DFT results

GeSiO4 (P21/c) was studied in PBE, where its unit-cell parameter a equals 5.169 angstrom, its lattice constant b equals 4.370 angstrom and its lattice parameter c equals 5.169 angstrom.
Within PBE, Ga6NbTa (C2/m) is found to have a unit-cell parameter a of 9.580 angstrom, a lattice constant b of 3.833 angstrom, a lattice parameter c of 7.666 angstrom, a volumetric mass density of 8.912 g/cm³, a mean NN distance of 2.708 angstrom and a β (conventional cell) of 113.6 degrees.
Within r2SCAN, ScZnSi (P-6m2) is found to have an electronic DOS in a window of about ±0.4 eV centered on the Fermi energy of 0.418 states/eV per atom.
Within PBE, V_O⁰ (site 3 of 4) in Cu3CdO4 (P3m1) (32-atom supercell, referenced to the pure elements) is found to have a defect formation energy of 0.92 eV.
Within HSE06@PBE, Ag2Na2STe (P4mm) is found to have a calculated electronic band gap of 0.97 eV.
Within PBE, N_C (next to 3 Si and 1 Ta) in TaSiC2 (P3m1) (doped with 25% nitrogen, biaxially strained by +4.5% in the ordered crystal's own (0001) plane) is found to have an electronic DOS in a window of about ±0.4 eV centered on the Fermi energy of 0.436 states/eV per atom.
Ta5ZrC6 (P-3m1) was studied in PET-OMat-S (machine-learned potential), where its incompressibility equals 292 GPa.
A (0 1 0)-oriented surface of Ge2SeTe (Cm) (film thickness 10.1 Å) was studied in HSE06@PBE, where its calculated electronic band gap equals 1.17 eV.
A (0 0 1)-oriented surface of alpha-magnesium hydride (film thickness 12.0 Å) was studied in rev-vdW-DF2, where its calculated Eg^dir equals 3.920 eV.
Ta substituting for Zr in ZrVN2 (P-3m1) (under -4.5% of biaxial strain in the (0001) plane (on the ordered crystal's own axes), 1 in 9) was studied in optB88-vdW, where its electronic DOS in a window of about ±0.4 eV centered on the Fermi energy equals 0.536 states/eV per atom.
Within WC, a (11-20)-oriented surface of ZnCdSeTe (R3m) (film thickness 6.6 Å) is found to have a calculated electronic band gap of 1.71 eV.
Cu_Zn (site 3 of 3) in In2Zn3S6 (P3m1) (substituted fraction x = 1/9) was studied in vdW-DF-cx (remark: doubtful: it includes the strain energy of another functional's geometry), where its ΔE_sub equals 0.87 eV.
Within HSE06@PBE, cubic perovskite MgRbF3 (Pm-3m) is found to have a calculated electronic band gap of 9.14 eV.
Within LDA, the (010) surface of ZrTiSi4 (Amm2) (5.4 Å film) (remark: doubtful: it includes the strain energy of another functional's geometry) is found to have a γ_surf of 2.33 J/m2.
V_K⁰ in Hg2K (Imma) (calculated in a cell of 24 atoms) was studied in r2SCAN, where its mean radial displacement of the defect's first coordination shell (positive outward) equals -0.043 angstrom and its displacement d_max of the most displaced host atom equals 0.131 angstrom.
Within HSEsol, an atomically thin sheet of TiZrN2Cl2 (P2/m) (1-layer-thick film) (remark: doubtful: the step to a band edge, which was taken from another method's bands, may not hold here) is found to have a calculated Eg^dir of 2.592 eV.
A (1 0 0)-oriented surface of Mo5Ti (P2/m) (film thickness 8.3 Å) was studied in WC, where its work function equals 3.40 eV.
Within PBE, the (001) surface of HfGe2 (Cmcm) (9.4 Å film) is found to have a work function of 4.21 eV.
Within PBE, Pt_Si⁰ (4-fold site) in Pt2Si3 (P63/mmc) (30-atom supercell, Pt-rich conditions) (remark: doubtful: it includes the strain energy of another functional's geometry) is found to have a defect formation energy of -0.26 eV.
Within PBEsol, a vanadium atom occupying a Ti lattice site (4-fold site) in zirconium titanate (Cm) (x_V = 25%) is found to have a unit-cell parameter a of 12.63 angstrom, a lattice constant b of 3.901 angstrom, a lattice parameter c of 9.038 angstrom, an average distance from the dopant site to its 4 nearest neighbors of 1.906 angstrom and a ΔV/V (per-atom volumes) of -0.473 %.
Within MACE-MPA-0 (machine-learned potential), TiZrSe4 (P2/m) (remark: doubtful: it includes the strain energy of another functional's geometry) is found to have a formation enthalpy of -1.18 eV atom⁻¹.
Al2ScGaO6 (Cm) was studied in PBE, where its formation enthalpy equals -2.77 eV atom⁻¹.
Li_i⁰ in AlGa2As3 (P3m1) (36-atom supercell, referenced to the pure elements) was studied in PBE+D4 (remark: doubtful: it includes the strain energy of another functional's geometry), where its defect formation energy equals 0.04 eV.
A (11-20)-oriented surface of MnSiSb2 (P3m1) (film thickness 5.9 Å) was studied in vdW-DF2, where its CBM depth below vacuum equals 4.43 eV.
Within PBEsol, a (11-20)-oriented surface of AlGa3As4 (P3m1) (film thickness 4.0 Å) is found to have a γ_surf of 0.56 J/m2.
A (0 0 1)-oriented surface of rocksalt silver(I) chloride (Fm-3m) (film thickness 10.9 Å) was studied in PBEsol, where its IP equals 5.46 eV. In the lab, AgCl (Fm-3m) shows an ionisation energy of 7.55 eV (UPS).
Within PBEsol, Li2BrCl (P4/mmm) is found to have a conduction-band effective mass of 0.39 m_e.
The (100) surface of Au3In (Pmmn) (4.7 Å film) was studied in PBE, where its work function equals 4.54 eV.
Cl substituting for Te in Bi2TeI (R-3m) (12.5% Cl) was studied in PBE+D3(BJ) (remark: doubtful: the moment doesn't fit the electron count, so bands are partly filled on this k-mesh), where its net spin magnetization integrated over the cell equals 0.554 μB and its largest on-site spin moment equals 0.043 μB.
Within HSE06, Ge_Zr⁰ (site 2 of 2) in Zr2GeSiO8 (I-4) (calculated in a cell of 24 atoms) is found to have a calculated HOMO-LUMO energy gap ΔEHL of 2.918 eV.
Within r2SCAN, a neutral In vacancy (site 3 of 3) in In3AlO6 (R3) (40-atom cell, from the pure elements) (remark: doubtful: it includes the strain energy of another functional's geometry) is found to have a defect formation energy of 8.52 eV.
NbTaAsP (Imm2) was studied in PET-MAD-S 1.6 (machine-learned potential), where its formation enthalpy equals -0.88 eV atom⁻¹.